Computed values

| compound | system | functional | remark | binding energy Eb of the gallium 2p3/2 level with respect to the vacuum level of the surface without adsorbates (calibrated to one measured line) [eV] |
|---|---|---|---|---|
| bare β-Ga₂O₃ (010) surface | surface Ga atom (bonded to 3 O, and to Cl of the adsorbate; 0.1 Å below the adsorbate-free surface's top heavy atom; one of 4 alike) beside reacted Si2Cl6 (split into Cl4Si2 (on O) and 2 × Cl (on Ga)), surface coverage 0.73 nm⁻² | PBEsol ΔSCF on r2SCAN+rVV10 geometries | its lab check passed, but had no case like this; the surface is metastable, as it has a lower form; its calibration, in a metal, may not carry over; other products may be lower | 1123.23 |
| clean (101̄0)-oriented GaN surface | surface Ga atom (bonded to 3 N, and to F of the adsorbate; 0.1 Å below the adsorbate-free surface's top heavy atom; Ga-N 1.83 to 1.93 Å, Ga-adsorbate F 1.98 Å) beside intact adsorbed WF6, surface coverage 1.01 nm⁻² | HSE06 ΔSCF on r2SCAN+rVV10 geometries | its lab check passed, but had no case like this; partly dissociated, with a bond stretched by over 18%; its calibration, in a metal, may not carry over | 1122.09 |